Calculated properties

H interstitial defect in a low-density amorphous InGaZnO₄ network (5.24 g cm⁻³) (mean over samples) was studied in r2SCAN + transition-state theory (remark: a learned potential made the glass; the activation energy is too high, to judge by measurements), where its log10 of the defect's diffusivity in cm²/s (at 100 °C, Fermi level at the conduction band minimum, with trapping at charge -1) equals -18.4, its log10 of the defect's diffusivity in cm²/s (at 200 °C, Fermi level at the conduction band minimum, with trapping at charge -1) equals -14.9, its log10 of the defect's diffusivity in cm²/s (at 300 °C, Fermi level at the conduction band minimum, with trapping at charge -1) equals -12.7 and its log10 of the defect's diffusivity in cm²/s (at 400 °C, Fermi level at the conduction band minimum, with trapping at charge -1) equals -11.1.